First-principles data

crystal, space group, system, method, remark, energy per atom relative to the bulk crystal at 0 K [eV/atom], "energy relative to bulk, normalised to the nominal surface area (T = 0 K) [J/m^2]"
Cu3Al, Pmmn, "free-standing 0.89 nm thick (001) film, with the a axis shorter than b, 8 atomic layers, both faces Al/Cu-terminated and cut 0.77 Å above the next Cu layer", PBEsol on rescaled r²SCAN geometries, not checked against measurements, 0.256, 1.53
Re, P6_3/mmc, "freestanding NW (wire axis ∥ [0001], D = 0.65 nm), 10 atoms in one repeat length", RPBE on rescaled r²SCAN geometries, not checked against measurements, 1.736, 3.01
PtAl2, Fm-3m, "free-standing 0.83 nm thick (110) film, 4 atomic layers", PBEsol on rescaled r²SCAN geometries, not checked against measurements, 0.386, 1.51
tantalum phosphide (TaP), I4_1md, "freestanding 1.83-nm-thick (100)-oriented thin film, number of atomic layers N = 11", r2SCAN, "not checked against measurements; magnetic here, unlike the bulk, perhaps spuriously", 0.313, 2.91
intermetallic Pt2Al3, P-3m1, "freestanding 2.08-nm-thick (0001)-oriented thin film, 20 atomic layers thick, Al surface and Pt subsurface layers on each side, 0.97 Å apart before relaxation", RPBE on rescaled r²SCAN geometries, not checked against measurements, 0.131, 1.33
intermetallic Al3Zr, I4/mmm, "freestanding NW (wire axis ∥ [110], D = 0.79 nm), D0₂₃ structure, repeat unit Al12Zr4 (16 atoms)", RPBE on rescaled r²SCAN geometries, "not checked against measurements; run without spin, though it may be magnetic", 0.823, 1.47
Al3Hf, I4/mmm, "free-standing 0.79 nm diameter [110] nanowire, D022 structure, 16 atoms per repeat, as Al12Hf4", RPBE on rescaled r²SCAN geometries, "not checked against measurements; run without spin, though it may be magnetic", 0.853, 1.55